At the DFT (PBE) level, an O-on-N substitution (ON) in TaRuN in P4/nmm (sublattice concentration 1/8) shows an electronic density of states near the Fermi level (within about 0.4 eV) of 0.629 states/eV per atom.
At the vdW-DF level, MoN in P63/mmc shows an electronic density of states near the Fermi level (within about 0.4 eV) of 0.426 states/eV per atom.
According to DFT (PBEsol), CoNiSi2 in Pmn21 has an electronic density of states near the Fermi level (within about 0.4 eV) of 0.347 states/eV per atom.
At the DFT (PBE) level, an As-on-Si substitution (AsSi) (next to 2 Ni, 3 Si and 4 Ti) in Ti$_3$NiSi$_4$ in Pm (with 25% arsenic) shows an electronic density of states near the Fermi level (within about 0.4 eV) of 0.612 states/eV per atom.
At the DFT (PBEsol) level, ordered Si$_{0.5}$Sn$_{0.375}$Ge$_{0.125}$ in P$\bar{4}$3m shows an electronic density of states near the Fermi level (within about 0.4 eV) of 0.048 states/eV per atom, an arithmetic mean of the Voigt and Reuss shear moduli of 40.92 GPa, a Young's modulus (Voigt–Reuss–Hill average) of 101.5 GPa, a largest normal-mode wavenumber at the simulation cell's Brillouin-zone center of 356.4 1/cm, a ΔE$_{mix}$ vs. F$\bar{4}$3m SiSn and F$\bar{4}$3m SiGe of 23.28 meV per atom and a ν$_{VRH}$ of 0.240.
At the DFT (PBE) level, O substituting for C (site 1 of 5) in Hf3Ta3BC5 in P1 (1 in 15) shows an electronic density of states near the Fermi level (within about 0.4 eV) of 0.255 states/eV per atom.
At the rSCAN level, K2PtCl6-type Rb$_2$WCl$_6$ (remark: doubtful) shows an electronic density of states near the Fermi level (within about 0.4 eV) of 0.778 states/eV per atom.
At the DFT (PBE) level, a neutral vacant Zr site (VZr) in Co$_2$ZrSi$_2$ in Fmmm (biaxial ε$_∥$ = -1%, (110) plane in the ordered lattice's basis, cell size 25 atoms) shows an electronic density of states near the Fermi level (within about 0.4 eV) of 0.566 states/eV per atom.
At the PBE+D3(BJ) level, WMo2VSe8 in P-6m2 shows an electronic density of states near the Fermi level (within about 0.4 eV) of 0.176 states/eV per atom, an electron spin polarization in an energy window around E$_F$ of -21.36 % and a maximum site-projected spin moment of 0.811 μ_B.
At the PBE+D3(BJ) level, a Te-on-As substitution (TeAs) in RbSr$_3$AsSe$_2$ in P4/mmm (sublattice concentration 1/4) shows an electronic density of states near the Fermi level (within about 0.4 eV) of 0.233 states/eV per atom.
According to DFT-LDA, ZrTe$_2$ in P$\bar{3}$m1 has an electronic density of states near the Fermi level (within about 0.4 eV) of 0.351 states/eV per atom.
According to DFT (PBE), a neutral Hf vacancy (site 2 of 3) in ScHf3Al12 in P4mm (32-atom cell) has an electronic density of states near the Fermi level (within about 0.4 eV) of 0.329 states/eV per atom.
According to DFT-LDA, FePtSb in P$\bar{6}$2m has an electronic density of states near the Fermi level (within about 0.4 eV) of 1.211 states/eV per atom, an electron spin polarization in an energy window around E$_F$ of -60.89 % and a maximum site-projected spin moment of 2.451 μ_B.
At the DFT (PBEsol) level, a neutral Ba vacancy in Ba3Ac in P63/mmc (24-atom cell) shows an electronic density of states near the Fermi level (within about 0.4 eV) of 1.723 states/eV per atom.
At the DFT (PBE) level, RhCu3Al8 in C2 shows an electronic density of states near the Fermi level (within about 0.4 eV) of 0.372 states/eV per atom.
According to DFT (PBE), a neutral Nb vacancy in C15 NbCr2 in Fd-3m (24-atom cell) (remark: doubtful: the average over energy may be far from the value at the Fermi level itself, and can even change the other way) has an electronic density of states near the Fermi level (within about 0.4 eV) of 0.975 states/eV per atom.
At the DFT-LDA level, a Si-on-Al substitution (SiAl) (next to 6 Al and 6 Ti) in r-TiAl$_2$ (sublattice concentration 1/16) shows an electronic density of states near the Fermi level (within about 0.4 eV) of 0.458 states/eV per atom.
According to DFT (PBEsol), a Nb-on-Cr substitution (NbCr) in WCr$_2$P$_3$ in P$\bar{6}$m2 (sublattice concentration 1/8) has an electronic density of states near the Fermi level (within about 0.4 eV) of 0.546 states/eV per atom.
At the DFT (r2SCAN) level, ZrTa$_2$C$_3$ in Pmmm shows an electronic density of states near the Fermi level (within about 0.4 eV) of 0.277 states/eV per atom.
According to DFT (PBEsol), a Si-on-Ga substitution (SiGa) (next to 3 As and 1 Sb) in ordered GaAs$_{0.5}$Sb$_{0.5}$ in R3m (with 6.25% silicon) has an electronic density of states near the Fermi level (within about 0.4 eV) of 0.107 states/eV per atom.
According to PBE+rVV10L, RuNiAl$_2$ in Fm$\bar{3}$m has an electronic density of states near the Fermi level (within about 0.4 eV) of 0.363 states/eV per atom.
According to DFT-LDA, a neutral vacant Se site (VSe) (next to 3 Ti) in TiSnSe$_4$ in P$\bar{3}$m1 (simulation box of 24 atoms) has an electronic density of states near the Fermi level (within about 0.4 eV) of 0.387 states/eV per atom.
At the DFT (PBEsol) level, SnPtSe4 in P2/m shows an electronic density of states near the Fermi level (within about 0.4 eV) of 0.147 states/eV per atom.
According to DFT (r2SCAN), P substituting for B in YRu3B2 in P6/mmm (25% P) has an electronic density of states near the Fermi level (within about 0.4 eV) of 0.510 states/eV per atom.
At the LAK level, K2WBr3Cl3 in Fmm2 (remark: doubtful) shows an electronic density of states near the Fermi level (within about 0.4 eV) of 0.722 states/eV per atom.
At the DFT (r2SCAN) level, neutral Al on the Ti site (AlTi) (site 2 of 3) in Ti$_4$Nb$_3$Al$_9$ in P4/mmm (simulation box of 32 atoms) shows an electronic density of states near the Fermi level (within about 0.4 eV) of 0.549 states/eV per atom.
According to GFN1-xTB (tight binding), a B-on-C substitution (BC) (site 3 of 6) in TaSi$_5$C$_6$ in P3m1 (sublattice concentration 1/24) has an electronic density of states near the Fermi level (within about 0.4 eV) of 0.271 states/eV per atom.
At the DFT (PBEsol) level, TaTiNb$_2$O$_8$ in Pmmm shows an electronic density of states near the Fermi level (within about 0.4 eV) of 0.512 states/eV per atom, an electron spin polarization in an energy window around E$_F$ of 2.57 % and a maximum site-projected spin moment of 0.054 μ_B.
According to optB88-vdW, LaNi$_4$Pt in Cmmm has an electronic density of states near the Fermi level (within about 0.4 eV) of 1.077 states/eV per atom, an electron spin polarization in an energy window around E$_F$ of -20.46 %, a maximum site-projected spin moment of 0.283 μ_B and a ΔE$_{mix}$ vs. P6/mmm LaNi$_5$ and P6/mmm LaPt$_5$ of -80.34 meV per atom.
At the vdW-DF-C09 level, neutral interstitial Sn (Sn$_{i}$) in ordered Sn$_{0.25}$Si$_{0.75}$ in C2 (simulation box of 32 atoms) shows an electronic density of states near the Fermi level (within about 0.4 eV) of 0.240 states/eV per atom.
According to AM05, Ti4Al2CN in P-3m1 has an electronic density of states near the Fermi level (within about 0.4 eV) of 0.420 states/eV per atom.
According to DFT (r2SCAN), a neutral S vacancy (site 4 of 4) in Sn4S5TeSe2 in Cm (24-atom cell) has an electronic density of states near the Fermi level (within about 0.4 eV) of 0.104 states/eV per atom.